DFT results

formula & space group & case & functional & result \\
\hline
2H-lead iodide & - & - & MS2 & hole effective mass mh* harmonically averaged over directions 0.692 m₀ \\
RbKBrI & P4/mmm & +1.2% biaxial strain in the (001) plane & DFT (PBE) & hole effective mass mh* harmonically averaged over directions 1.336 m₀; strain-induced change in total energy 1.044 meV/atom; average in-plane normal stress (+ tensile, − compressive) 0.317 GPa \\